First-principles data

| formula | space group | system | method | remark | result |
|---|---|---|---|---|---|
| Zr2CrB2 | P4/mbm | spin-unpolarized | WC | - | computed band gap 0.00 eV |
| LaLuAl2O6 | P-3m1 | (11-20)-plane biaxial strain: +0.75% | DFT-PBE | - | electron effective mass 0.38 m_e |
| NbCr3C4 | C2/m | ferromagnetic | rev-vdW-DF2 | - | computed band gap 0.00 eV |
| Tl2SbBi | P4/mmm | at 6 gigapascals | r2SCAN+D3(BJ) | - | lowest optical-branch frequency at the BZ center (negative for an imaginary mode) 16.79 cm^-1 |
| Mn2Fe3 | Fmmm | - | DFT-PBEsol | - | ΔH_f 0.05 eV atom⁻¹ |
| TiSi | Cmmm | +1.12% shear strain between [010] and [001] | DFT-PBE | - | D(E) averaged from about 0.2 eV below to about 0.2 eV above E_F 0.562 states/eV per atom; ⟨v_F⟩ 4.448 10⁵ m/s |
| RbGeBr2I | P4/mmm | - | PBE+D3(BJ) | doubtful: the gap is so narrow that the bands may be inverted | directionally averaged hole effective mass (harmonic mean) 0.036 m_e |
| GaAlSb2 | P2/m | - | DFT-PBEsol | - | lowest optical-branch frequency at the BZ center (negative for an imaginary mode) 35.22 cm^-1 |
| MoZrN2 | P6_3/mmc | keeping the MoRuN2 lattice | DFT-r2SCAN | - | mean nearest-neighbor separation 2.126 angstrom; average distance from the Zr site to its 6 nearest neighbors 2.246 angstrom |
| Si2CGe | P3m1 | at 6 gigapascals | rev-vdW-DF2 | - | D(E) averaged from about 0.2 eV below to about 0.2 eV above E_F 0.264 states/eV per atom; ⟨v_F⟩ 6.325 10⁵ m/s |
| YScAl4N6 | Cm | +1.5% biaxial strain in the (001) plane | DFT-PBE | - | electron effective mass 0.42 m_e |
| ZrTa2TiSi4 | Pmm2 | -1.5% uniaxial strain along [010] | MACE-MPA-0 (machine-learned potential) | - | cell volume per atom 16.0 Å3/atom |